First-principles data

r2SCAN-D4//ωB97X-D3(BJ) predicts that the removal of one iodine atom from an isolated NbI5 molecule to leave NbI4 (remark: not checked against measurements) has an energy required to break the bond at T = 0 K of 1.46 eV.
CCSD(T)//ωB97X-D3(BJ) gives the gas-phase dissociation AlMe2(GeH3) → AlMe2 + GeH3 (remark: not checked against measurements) an energy required to break the bond at T = 0 K of 3.03 eV.
PBE0-D3(BJ)//ωB97X-D3(BJ) gives the removal of one oxygen atom from an isolated SbOF molecule to leave SbF (remark: not checked against measurements) an energy required to break the bond at T = 0 K of 4.50 eV.
CCSD(T)//ωB97X-D3(BJ) predicts that the gas-phase dissociation SiH3I → SiH2I + H (remark: not checked against measurements) has an energy required to break the bond at T = 0 K of 3.81 eV.